Within rev-vdW-DF2 on r2SCAN+rVV10 geometries, one H2 molecule in a-SiO₂ with a low mass density (at one cell's lowest site, centred 3.11 Å from the nearest atom of the undisturbed glass, closest contact H to O 2.87 Å) (remark: not checked against measurements; the glass is a bond-switching model) is found to have a solution energy (from the free gas, negative if bound) of -0.13 eV.
An In atom (bonded to 6 O at 2.03 to 2.48 Å; 3.9 Å from the defect's centre; 3.6 Å into the amorphous InGa3Zn2O8 from the interface) at C on O's site with added H (charge +3; 0.7 Å into the amorphous InGa3Zn2O8 from the interface) in a stack of bilayer of a-HfO₂ on top of a-InGa₃Zn₂O₈ was studied in HSE06 ΔSCF (remark: atoms' shifts narrowly missed their lab check; one small model of the interface; includes a wider rearrangement of the stack; atoms move off their sites; a lower structure may be missing), where its core-level In 3d binding-energy shift (relative to the mean line inside the amorphous InGa3Zn2O8 without the defect) equals 0.47 eV.
the surface reaction HCHO(a) → CH₂(a) + O(a) on the Si termination of CoSi₂(111) in the presence of 16.1 preadsorbed Si atoms per nm² (1.12 nm² cell) was studied in harmonic transition-state theory on RPBE//rev-vdW-DF2, where its log10 of the forward rate constant in s⁻¹ (200 °C) equals 2.2, its log10 of the forward rate constant in s⁻¹ (300 °C) equals 4.2, its log10 of the forward rate constant in s⁻¹ (400 °C) equals 5.7, its log10 of the backward rate constant in s⁻¹ (300 °C, per site at unit coverages) equals 7.6 and its log10 of the reaction probability per collision from the gas (300 °C) equals -6.1.
The reaction O-H* + MoO2Cl2 → O-MoO2Cl* + HCl at a full inhibitor layer of butylphosphonic acid (bound by BuPO3H2 + OH* → PC4H10O3* + H2O; 3.4 per nm²), less one molecule per cell, on a-TiO₂ with an OH site density of 4.1 sites/nm² (1.46 nm² cell) was studied in HSE06-D3(BJ)//r2SCAN+rVV10 (remark: not checked against measurements; one patch of a glass that a learned potential made; the reference layer relaxed to a lower form; the separated products may be too high), where its reaction energy (from the separated reactants to the separated products) equals 0.91 eV.
dissociative attachment (e + NbI → Nb⁻ + I, gas phase) was studied in CCSD(T)//ωB97X-D3(BJ) (remark: not checked against measurements; includes a large, rough spin-orbit shift; an atom's spin-orbit lowering may be too small), where its thermochemical threshold energy at 0 K equals 2.31 eV.
Within HSE06 on r2SCAN geometries, an O atom (bonded to 1 In and 2 Ga at 1.81 to 2.11 Å) in amorphous In-Ga-Zn oxide (In:Ga:Zn = 3:1:1) (defect-free, quenched sample 3) (remark: such values missed their lab check; a learned potential made the glass) is found to have a quadrupole coupling C_Q of ¹⁷O of 5.08 MHz.
Siᵢ in zincblende Si₀.₅Ge₀.₅ (an ordered alloy, net spin 1 μB at charge +1 and 0 μB at charge 0) was studied in HISS (remark: one charge is never the lowest (negative U); such values missed their lab check), where its relaxation energy (charge +1, from the geometry of charge 0) equals 0.32 eV and its relaxation energy (charge 0, from the geometry of charge +1) equals 0.39 eV.
Within transition-state theory on ωB97M-V//PBE0-D3(BJ), the gas-phase reaction WF6 + H2 → WHF5 + HF (remark: not checked against measurements) is found to have a log10 of the rate per molecule in s⁻¹ under 100 Pa of the co-reactant (200 °C) of -15.9, a log10 of the rate per molecule in s⁻¹ under 100 Pa of the co-reactant (300 °C) of -12.3 and a log10 of the rate per molecule in s⁻¹ under 100 Pa of the co-reactant (400 °C) of -9.8.
Within spin-polarized r2SCAN+rVV10 on geometries relaxed without spin, a (001) slab of Hf₀.₅Zr₀.₅O₂ in the polar orthorhombic Pca2_1 phase between the SrO faces of shorted SrVO₃(001) electrodes (8 cation planes thick, ordered alloy, cubic perovskite SrVO3 strained to fit the film, abrupt single-domain model, polarization counted from cubic fluorite) (remark: the same calculation in HSE06 missed its lab check; the electrode is strained by up to 6.8%; sensitive to spin) is found to have an electron barrier (interface that the polarization points away from) of 1.95 eV, an electron barrier (interface that the polarization points toward) of 2.33 eV, a hole barrier (interface that the polarization points away from) of 2.67 eV and a hole barrier (interface that the polarization points toward) of 2.29 eV.
Within binary-encounter-Bethe (BEB) theory on Hartree-Fock orbitals with an ωB97M-V threshold, gaseous PtBr(CO) (name: bromo(carbonyl)platinum) (remark: not checked against measurements; Hartree-Fock's electronic state may differ from DFT's) is found to have a total electron-impact ionization cross section at 10 eV of 0.119 Å², a total electron-impact ionization cross section at 12 eV of 0.859 Å², a total electron-impact ionization cross section at 15 eV of 2.50 Å², a total electron-impact ionization cross section at 20 eV of 5.11 Å², a total electron-impact ionization cross section at 30 eV of 8.73 Å² and a total electron-impact ionization cross section at 50 eV of 11.6 Å².
Within r2SCAN molecular dynamics, one impact of a neutral 50 eV Ar atom on dimerized Si(100) (2×1) with a single H chemisorbed on every dimer atom (incident along the normal, on a line that passes 1.92 Å from Si 1.2 Å below the top and 0.14 Å from Si 2.5 Å below the top, slab at 0 K, depths below the host's highest atom, negative above it) (remark: one trajectory, not a mean) is found to have a gain in potential energy (at 27 fs) of 21.67 eV, a gain in potential energy (at 28.2 fs) of 24.43 eV, a gain in potential energy (at 122.5 fs) of 20.31 eV, a gain in potential energy (at 247.9 fs) of 15.50 eV, a gain in potential energy (at 373.3 fs) of 14.32 eV and a gain in potential energy (at 498.7 fs) of 13.35 eV.
substitutional Ti on an In site with added H near the amorphous HfO₂/amorphous In₃GaZn₂O₈ interface (3.1 Å into the amorphous In3GaZn2O8 from interface 1) was studied in r2SCAN (remark: one site in one model; not checked against measurements), where its binding energy (positive if bound) relative to interstitial H 6.3 Å into the amorphous In3GaZn2O8 (Fermi level at the VBM of amorphous In3GaZn2O8) equals -0.14 eV, its binding energy (positive if bound) relative to interstitial H 6.3 Å into the amorphous In3GaZn2O8 (Fermi level at mid-gap of amorphous In3GaZn2O8) equals -0.14 eV and its binding energy (positive if bound) relative to interstitial H 6.3 Å into the amorphous In3GaZn2O8 (Fermi level at the CBM of amorphous In3GaZn2O8) equals -0.14 eV.